DFT results

Rb8Co3O8 (C2/m) was studied in r²SCAN+U, where its depth of the opposite-spin VBM below the overall VBM equals 0.67 eV and its spin splitting between the conduction band edges equals 0.35 eV.
Within r²SCAN+rVV10, cubic Cs2LiGdI6 (Fm-3m) is found to have a depth of the opposite-spin VBM below the overall VBM of 0.01 eV and a spin splitting between the conduction band edges of 0.68 eV.
trigonal RbMgNpBr6 (P-31c) was studied in r²SCAN+U, where its depth of the opposite-spin VBM below the overall VBM equals 1.56 eV and its spin splitting between the conduction band edges equals 0.78 eV.
triclinic Fe(C3H6O)2(SCN)2 (P-1) was studied in r²SCAN+rVV10, where its depth of the opposite-spin VBM below the overall VBM equals 0.74 eV and its spin splitting between the conduction band edges equals 0.96 eV.